Calculated properties

formula	space group	method	bulk elastic modulus [GPa]
Ta$_3$NbMn$_2$In$_2$	I4/mmm, #139	MACE-MPA-0 (machine-learned potential)	124